Computed values

We ran transition-state theory on r²SCAN+rVV10 on the reaction Ru(tmm)(CO)3 → Ru(CO)3* + tmm* (Ru(tmm)(CO)3 = tricarbonyl(trimethylenemethane)ruthenium) on Cu(111) (clean surface) (0.88 nm² cell, gas at 10 Pa) (remark: this method missed its lab check on sticking probabilities; a lower, reacted state exists; crowded by its periodic images; the saddle covers only part of the step; the saddle may be that of another motion; with estimated vibrations) and found that its log10 of the prefactor of the reaction from the adsorbed state in s⁻¹ at 250 °C is 14.1 and its lg(k/s⁻¹) for the reaction starting from the adsorbed state, 250 °C is 12.6.